First-principles data

With DFT-PBEsol, we obtain for hexagonal P1 Rh6 Si3 Y1 (space group P-6m2, hexagonal) an ω_log of 21.4 meV and a product λ⟨ω²⟩ of EPC constant and mean square phonon frequency of 137 meV².